First-principles data

Formula  System  Theory  Remark  Result
interstitial H near the Si(110)/SiO<sub>2</sub> interface  on the a-SiO<sub>2</sub> side, 1.3 Å from interface 1, bonds to Si: 2 at charge +1, 1 at charge -1  HISS  one site in one model; its rebonding leaves an atom further out short of a bond; its depth differs with its charge; the same calculation in HSE06 missed its lab check  defect level (+1/-1) above E<sub>V</sub> of silicon 1.09 eV
an N vacancy near the interface of Si3N4 on Si(111)  0.8 Å into the amorphous Si3N4 from interface 1, at a site bonded to 3 Si  TASK  one site in one model; the same calculation in HSE06 missed its lab check  defect level (+1/-1) above E<sub>V</sub> of silicon 0.93 eV
O vacancy near the interface of HfO2/SiO2 on Si(001) (model 2)  depth 0.8 Å into a-SiO<sub>2</sub> above interface 1, the upper Si(001) face  TASK  one site in one model; one charge is only metastable; the same calculation in HSE06 missed its lab check  defect level (+2/0) above E<sub>V</sub> of silicon -1.80 eV